First-principles data

crystal	space group	system	functional	result
ZnSiN2	R3m	at 10 GPa	HSE06+D3(BJ)	calculated direct band gap 2.350 eV
LaScZn4	#191	-	HSE06	E_f -0.39 eV per atom
SnPbMg2SeTe3	#6	-	r2SCAN50+SOC	calculated direct band gap 3.157 eV
IrNiCu	#107	under an applied pressure of 5 GPa	HSE06	average volume per atom 12.0 A^3/atom
Ba4P2ClBr	P2/m	-	r²SCAN	lowest ω_opt(Γ) (< 0 if imaginary) 52.83 cm-1; one-third of the trace of the high-frequency dielectric tensor 5.006; directionally averaged long-wavelength refractive index 2.237
Ca2HgP2	#139	-	r²SCAN	E_f -0.94 eV per atom
HfTiN2O	#107	-	MS0	average volume per atom 15.6 A^3/atom
SnWPt2S4Se4	C2/m	-	LDA	density of states within about 0.4 eV of the Fermi energy 0.320 states/eV per atom
HfZrIn	#129	biaxial ε∥ = -1.2%, (110) plane	r²SCAN	perpendicular strain ε⊥ along the (110) normal 0.768 %
Na2NiZnO4	P2/m	+2.4% uniaxial strain along [100], other dimensions held	PBEsol	density of states within about 0.2 eV of the Fermi energy 0.351 states/eV per atom; energy difference ΔE with respect to the unstrained lattice 3.719 meV atom⁻¹; uniaxial stress (+ tensile, − compressive) 4.885 GPa
ordered Ga0.75Al0.25Sb0.5As0.5	#42	-	HSE06	calculated energy band gap 0.78 eV
Mg6TiO8	#225	uniaxial strain ∥ [001]: -0.75%	PBEsol	energy difference ΔE with respect to the unstrained lattice 0.431 meV atom⁻¹; uniaxial stress (+ tensile, − compressive) -1.614 GPa
Ca3ZnAl3In2	#189	-	SevenNet-0 (machine-learned potential)	c44 22.45 GPa; ν_VRH 0.320; longitudinal wave velocity of the polycrystalline aggregate 4.278 km/s; transverse elastic wave velocity in the polycrystal 2.199 km/s; θD from elastic constants 255.8 K
ScRh2NiB	#123	biaxial ε∥ = -3%, (110) plane	HSE06	average volume per atom 12.4 A^3/atom
kesterite Cu2ZnGeTe4	-	biaxial ε∥ = +0.5%, (110) plane	r²SCAN	average volume per atom 27.4 A^3/atom
NaBaAgVSe4	#82	-	HSE06	maximum atom-resolved spin moment 1.105 μB